formula & case & method & result \\
\hline
gaseous InMeI & name: iodo(methyl)indium & ωB97M-V//ωB97X-D3(BJ) & In 5s component of the MO emptied upon vertical ionization 30 %; In 5p component of the MO emptied upon vertical ionization 25 %; I 5p component of the MO emptied upon vertical ionization 18 %; C 2p component of the MO emptied upon vertical ionization 16 %; portion of the vertically ionised orbital falling outside the shells occupied in the free atoms 6 %; rms radius of the orbital vacated by ionization without geometry relaxation 2.2 Å \\
gaseous In(OSiH3) & name: (siloxo)indium & ωB97M-V//ωB97X-D3(BJ) & In 5s component of the MO emptied upon vertical ionization 61 %; O 2p component of the MO emptied upon vertical ionization 16 %; In 5p component of the MO emptied upon vertical ionization 12 %; rms radius of the orbital vacated by ionization without geometry relaxation 1.9 Å \\
gaseous InMe(OEt) & name: ethoxo(methyl)indium & ωB97M-V//ωB97X-D3(BJ) & In 5s component of the MO emptied upon vertical ionization 32 %; In 5p component of the MO emptied upon vertical ionization 26 %; C 2p component of the MO emptied upon vertical ionization 18 %; O 2p component of the MO emptied upon vertical ionization 12 %; portion of the vertically ionised orbital falling outside the shells occupied in the free atoms 7 %; rms radius of the orbital vacated by ionization without geometry relaxation 2.0 Å \\
gaseous InCl2(NH3) & name: amminedichloroindium & ωB97M-V//ωB97X-D3(BJ) & In 5s component of the MO emptied upon vertical ionization 42 %; Cl 3p component of the MO emptied upon vertical ionization 27 %; In 5p component of the MO emptied upon vertical ionization 20 %; portion of the vertically ionised orbital falling outside the shells occupied in the free atoms 6 %; rms radius of the orbital vacated by ionization without geometry relaxation 2.0 Å \\
gaseous InCl(NH3) & name: amminechloroindium & ωB97M-V//ωB97X-D3(BJ) & In 5s component of the MO emptied upon vertical ionization 49 %; Cl 3p component of the MO emptied upon vertical ionization 29 %; In 5p component of the MO emptied upon vertical ionization 12 %; N 2p component of the MO emptied upon vertical ionization 6 %; rms radius of the orbital vacated by ionization without geometry relaxation 2.1 Å \\